First-principles data

[PBEsol ΔSCF on r2SCAN+rVV10 geometries] H/Ru(0001) (1 ML, fcc hollow), C atom (in a molecule with no bond to the surface; bonded to 3 H and N; one of 2 alike) of intact adsorbed SiMe3(NMe2), 0.99 nm⁻² coverage (remark: its lab check passed, but had no case like this): core-level C 1s binding energy (from the Fermi level, calibrated to one measured line) = 285.01 eV